Computed values

r2SCAN meta-GGA run on HoIn in Pm3̄m, No. 221 finished: E_form = -0.58 eV atom⁻¹
r2SCAN meta-GGA run on TiVAl6 in P4/mmm finished: E_form = -0.38 eV atom⁻¹
r2SCAN meta-GGA run on Y₂PdAu₈ in Immm, No. 71 finished: E_form = -0.51 eV atom⁻¹
r2SCAN meta-GGA run on SrY₂S₃ in Immm, No. 71 finished: E_form = -2.28 eV atom⁻¹